Within r²SCAN, a Zn atom (bonded to 5 O; 2.27 Å from the defect) at interstitial H (charge +1; as a hydroxyl; nearest metals Zn at 2.3 Å, In at 2.7 Å, In at 2.7 Å, In at 2.8 Å and Zn at 3.0 Å) in InGaZnO4 quenched into the amorphous state at 3 K ps⁻¹ (remark: such values missed their lab check; a learned potential made the glass) is found to have a ⁶⁷Zn quadrupolar coupling constant C_Q of -19.3 MHz and an asymmetry parameter η of the electric field gradient tensor of 0.28.